Simulation summary

formula; symmetry; method; bulk modulus [GPa]
hexagonal ZnAgZr; P-62m; GGA-PBEsol; 121
tetragonal IrCaNaH6; P42/mmc; MACE-MPA-0 (machine-learned potential); 46
tetragonal Ni9Co2Rh; P4/mmm; MACE-MPA-0 (machine-learned potential); 219
C24H15F6O8PSe8; P-1; rVV10; 19
tetragonal GaBiO2S; P4mm; LDA; 111
Nb3WTi2C6; C2/m; SevenNet-0 (machine-learned potential); 283
monoclinic Hg2Cd2S3Se; Pm; PET-MAD-S 1.6 (machine-learned potential); 54
TaW7; Immm; PET-MAD-S 1.6 (machine-learned potential); 222